First-principles data

* SnTiMoS5Se (space group Cm): rVV10 (remark: doubtful: the cell and its end members may not have kept one structure) formation energy referenced to the Cm phases of SnTi2S5Se and SnMo2S5Se 49.58 meV per atom